Calculated properties

We ran r2SCAN on Co3 Mn2 Ni1 in Cmmm, orthorhombic and found that its bulk modulus is 169 GPa. When ordered ZnSe0.25S0.75 in P3m1, trigonal (start: r²SCAN) is calculated with G0W0 from r²SCAN, the least direct gap by G0W0 from r2SCAN is 3.20 eV and the excess of the least direct gap over the band gap by G0W0 from r2SCAN is 0.00 eV.